Computed values

When Ba3ZrTi2O9 (space group P4/mmm) (+4.5% shear, axes [110] and [001]) is calculated with DFT-PBEsol, the average electron effective mass is 0.63 m0. When Ge8SSe7 (space group Cm) (-0.75% uniaxial strain along [010]) is calculated with GLLB-SC, the average electron effective mass is 0.26 m0. When LaLuO3 (space group P3m1) is calculated with DFT (r2SCAN), the average electron effective mass is 1.13 m0. We ran DFT (LDA) on ordered Sr0.5Ca0.5O (space group R-3m) (remark: doubtful: the differences between the cells may be largely numerical noise or rounding) and found that its average electron effective mass is 0.53 m0. When ordered Cd0.125Zn0.875Te (space group R3m) (+1% (0001) biaxial strain) is calculated with DFT-PBE, the average electron effective mass is 0.07 m0. When K2NiF4-type Sr2ZrO4 (+1.6% (001) biaxial strain) is calculated with DFT-PBE (remark: doubtful), the average electron effective mass is 0.56 m0. When Cd7HgSe8 (space group Cm) is calculated with PBEsol+D3, the average electron effective mass is 0.05 m0. When AlPO4 (space group I-4) (-1.2% [110] uniaxial strain) is calculated with GLLB-SC, the average electron effective mass is 0.60 m0. We ran BLYP on NaLaSn2O6 (space group I-42m) and found that its average electron effective mass is 0.25 m0. When HfSnSe4 (space group P-3m1) (-0.8% (0001) biaxial strain) is calculated with optB88-vdW, the average electron effective mass is 0.36 m0. When AsAlO3 (space group R3m) (under 6 GPa) is calculated with DFT-PBE, the average electron effective mass is 0.68 m0. We ran mBJ on In2AlP2As (space group Imm2) and found that its average electron effective mass is 0.14 m0. We ran DFT-PBE on Cs2KInI6 (space group Fm-3m) (+1.2% biaxial strain in the (001) plane) and found that its average electron effective mass is 0.32 m0. We ran DFT-PBE on CdZn5S4Se2 (space group P3m1) (+1.6% [1-100] uniaxial strain, lateral dimensions fixed) and found that its average electron effective mass is 0.13 m0. We ran AM05 on ordered In0.5Ga0.375Al0.125N (space group Pm) (+3% shear, axes [001] and [010]) and found that its average electron effective mass is 0.08 m0. We ran vdW-DF-cx on Al2BN3 (space group P3m1) (under 6 GPa) (remark: doubtful) and found that its average electron effective mass is 0.56 m0.